First-principles data

We ran DFT-r2SCAN on NiAs-type BeTe [P6$_3$/mmc, No. 194] and found that its mean atomic volume is 19.4 Å3/atom.